Simulation summary

[WC] beta-tin Si [No. 141] (remark: doubtful: it includes the strain energy of another functional's geometry): total energy with respect to the diamond structure = 215.2 meV/atom